First-principles data

When the gas-phase dissociative ionization e⁻ + Ru(allyl)(cod) → Ru(cod) + allyl⁺ + 2 e⁻ (cod: 1,5-cyclooctadiene) is calculated with ωB97M-V//ωB97X-D3(BJ) (remark: not checked against measurements), the thermochemical onset at 0 K is 10.82 eV. We ran HSE06-D3(BJ) on r²SCAN+rVV10 geometries on one argon atom on defect-free free-standing hexagonal bilayer SiO₂ (remark: r2SCAN+rVV10 missed its lab check on the few such cases measured) and found that its physisorption energy E_phys (negative if exothermic) is -0.114 eV and its energy change from the free gas to the well inside the opening is 0.151 eV. When interstitial Cl in Al3Zr in I4/mmm (D023 structure) is calculated with PBEsol (remark: not checked against measurements; a host atom left its site as it relaxed), the relative formation energy of Cl (most stable site = 0) under extreme Al-rich conditions, at which a native defect forms at no energy cost is 3.08 eV, the relative formation energy of Cl (most stable site = 0) under extreme Zr-rich conditions, at which a native defect forms at no energy cost is 1.89 eV and the relative formation energy of Cl (most stable site = 0) at chemical potentials midway between the two limits is 1.78 eV. We ran optB88-vdW//r²SCAN+rVV10 on the reaction imidazole → C3H3N2* + H* (by C-H scission) on clean W(110) (1.13 nm² of surface per supercell) (remark: r2SCAN+rVV10 missed its lab check on barriers; a lower path may exist) and found that its activation barrier from the adsorbed state is 1.12 eV and its saddle-point energy relative to the isolated reactants is -1.21 eV. When an In atom (bonded to 5 O; to 6 O without the defect; 2.52 Å from the defect) at an O vacancy holding one H (charge +1; as H on metal; the missing O was bonded to 4 In; nearest metals In at 1.9 Å, In at 2.2 Å, In at 2.3 Å, In at 2.5 Å and In at 3.7 Å) in amorphous In₂O₃ is calculated with LAK on r²SCAN geometries (remark: such values missed their lab check, which had only other elements; a learned potential made the glass), the indium-115 quadrupolar coupling C_Q is -278 MHz. We ran ωB97M-V/C-PCM//B3LYP-D4 on Si-O bond breaking by OH⁻(aq) in a cluster model of hydrogen silsesquioxane (SiH₃-OSiH₃) (1 M etchant, 3 more waters treated explicitly, associative channel) (remark: this method missed its lab check; the change with temperature is unreliable; rough, as its top isn't a saddle) and found that its common logarithm of the transition-state theory (TST) rate per bond per second in 1 molar etchant at 80 °C is 5.3. When the gas-phase reaction AlH2(acac) → AlH2 + acac (acac: acetylacetonate) is calculated with r²SCAN+rVV10//PBE0-D3(BJ) (remark: not checked against measurements), the molar enthalpy of reaction at 298 K is 565.8 kJ/mol. When the gas-phase silylation Ni(tmeda)Cl2 + Si2H6 → Ni(tmeda)(SiH3)Cl + SiH3Cl (tmeda: tetramethylethylenediamine) is calculated with transition-state theory with Eckart tunneling on PBE0-D3(BJ)//ωB97X-D3(BJ) (remark: not checked against measurements; needs a change of spin, so may be far slower), the log10(k∞/cm³ molecule⁻¹ s⁻¹) at 100 °C on the singlet surface is -32.0, the log10(k∞/cm³ molecule⁻¹ s⁻¹) at 200 °C on the singlet surface is -28.6, the log10(k∞/cm³ molecule⁻¹ s⁻¹) at 300 °C on the singlet surface is -26.3 and the log10(k∞/cm³ molecule⁻¹ s⁻¹) at 400 °C on the singlet surface is -24.7. We ran transition-state theory on rev-vdW-DF2//r²SCAN+rVV10 on the reaction Sn (adatom) + Ge (top layer) → Sn (top layer) + Ge (adatom) (an adatom's exchange into the top layer) on clean Ge(001)-2×1 (2.56 nm² cell) (remark: not checked against measurements; its electronic state is in doubt) and found that its log10 of k in 1/s for the activated step at a temperature of 300 °C is 7.3, its log10 of k in 1/s for the activated step at a temperature of 400 °C is 8.0 and its log10 of k in 1/s for the activated step at a temperature of 500 °C is 8.6. When the reaction Si-H + NH3 → Si-NH2 + H2 of one molecule with one Si-H bond in hydrogenated amorphous silicon carbonitride (SiCN:H) with 39% H (modelled as Si36N22C28H54) (at one 1.49 Å bond picked as typical, with the attacked Si bonded to 1 H and 3 C, and the leaving H to 1 Si) is calculated with PBE0-D3(BJ) on r²SCAN+rVV10 geometries (remark: the glass is a bond-switching model), the theoretical band gap at Γ of the host cell before the molecule is added is 5.46 eV, the theoretical Γ–Γ gap of the periodic cell at the reactant-complex geometry is 5.45 eV, the theoretical electronic gap of the cell at k = 0 in the transition state (TS) is 5.21 eV and the theoretical zone-centre energy gap of the cell at the product geometry is 5.47 eV. We ran ωB97M-V/SMD//B3LYP-D4 with no outer waters on [Ru(NH₃)₄(H₂O)₂]3+ in water (octahedral, spin multiplicity 2) and found that its lowest Wiberg bond order from Ru to ammonia is 0.40, its highest Wiberg bond order from Ru to ammonia is 0.49, its smallest Wiberg bond order among the Ru–OH2 bonds is 0.33 and its maximum Ru–OH₂ Wiberg bond index is 0.34. We ran rev-vdW-DF2//r²SCAN+rVV10 on HF adsorbed on bare α-Al2O3(0001) (coverage 0.73 per nm², reacted: split into F (on Al) and H (on O), 1 F-H bond opened) (remark: not checked against measurements) and found that its energy change on reactive adsorption of the gas-phase molecule (negative if exothermic) is -2.28 eV. We ran r2SCAN on YAu₂Si₂ (yttrium gold silicide) in I4/mmm (remark: not checked against measurements) and found that its squared Drude plasma frequency (ħω_p)² along a is 25.4 eV² and its squared Drude plasma frequency (ħω_p)² along c is 24.9 eV². When the gas-phase dissociative ionization e⁻ + RuO2H2 → RuO2H⁺ (rearranged) + H + 2 e⁻ is calculated with B2GP-PLYP-D3(BJ)//ωB97X-D3(BJ) (remark: not checked against measurements), the thermochemical onset at 0 K is 12.29 eV. When randomly placed O atoms on C sites in TaC in Fm-3m (2.9 per 100 lattice sites, or 6% of the C sites) is calculated with PBEsol, the N(EF) is 0.31 states/(eV atom). We ran RPBE on a single Ru adatom on unpassivated Ti-terminated TiN(111) (remark: the same calculation in r2SCAN+rVV10 missed its lab check on barriers; the program warned about an electronic state; the slab's magnetism may be an artefact) and found that its adatom migration barrier for hopping in the most favorable direction is 0.243 eV.